[r²SCAN+rVV10+SOC] SrLaIr2Ga2 (P-3m1), (11-20) surface, 4.3 Å film (remark: doubtful: it includes the strain energy of another functional's geometry): surface energy = 1.15 J/m^2
[DFT (r2SCAN)] Ga3Y4Zn (010) (Imm2, No. 44), 4.3 Å slab: surface energy = 1.31 J/m^2
[DFT-PBEsol] O2SbSm2 (101) (I4/mmm, No. 139), 3.7 Å slab: surface energy = 0.80 J/m^2
[DFT-PBEsol] Mg6S5Se (C2/m), (010) surface, 11.1 Å film: surface energy = 1.04 J/m^2
[DFT (r2SCAN)] HC2N3 (Cmc21), (110) surface, 11.6 Å film: surface energy = 0.32 J/m^2
[HSEsol] CHf2Se MAX phase (11-20), 6.8 Å slab (remark: doubtful: it includes the strain energy of another functional's geometry): surface energy = 2.48 J/m^2
[hybrid DFT (HSE06)] Mo2Nb3W3 (010) (Immm, No. 71), 9.0 Å slab (remark: doubtful: it includes the strain energy of another functional's geometry): surface energy = 3.09 J/m^2
[DFT-PBEsol] MgCd3Se3Te (P3m1), (11-20) surface, 6.5 Å film: surface energy = 0.33 J/m^2